Computed values

When the Mg_Sc^{0} defect in MgPd6Sc (P4/mmm) (32-atom cell, chemical potentials of the pure elements) is calculated with HSE06 (remark: doubtful: it includes the strain energy of another functional's geometry), the E_f is 1.78 eV.

We ran SG4 on the H_i^{0} defect in Cu9Ga2Zn (P4/mmm) (48-atom cell, chemical potentials of the pure elements) (remark: doubtful: it includes the strain energy of another functional's geometry) and found that its E_f is 0.38 eV.

When Li2CdTl (F-43m) is calculated with r2SCAN+D4, the D(E) averaged from about 0.2 eV below to about 0.2 eV above EF is 0.243 states/eV per atom and the mean Fermi speed is 11.45 10⁵ m/s.

We ran PBEsol on the (11-20) surface plane of Ni4Pt3 (R-3m) (slab thickness = 4.0 Å) and found that its work function is 5.01 eV.

When the (110) surface plane of OSZn2 (I-42d) (slab thickness = 8.7 Å) is calculated with PBEsol, the surface energy is 0.67 J m-2.

When C6Cs2FeMnN6 (I4/mmm) is calculated with LDA, the D(E) averaged from about 0.4 eV below to about 0.4 eV above EF is 0.275 states/eV per atom, the degree of spin polarisation around EF is -84.05 % and the maximum site-projected spin moment is 0.845 μB.

When the Vac_Al^{0} defect (site 4 of 7) in Al7As3P4 (Cm) (supercell of 42 atoms) is calculated with HSE06, the computed widest DOS gap near the Fermi level EF is 1.058 eV, the computed E_LUMO − E_HOMO is 0.571 eV, the net magnetic moment of the simulation cell (spin only) is 3 μB and the maximum site-projected spin moment is 0.386 μB.

When the (010) surface of LiTlZnSe2 (C2/m) (8.3 Å film) is calculated with HSE12+SOC, the computed band gap is 2.80 eV.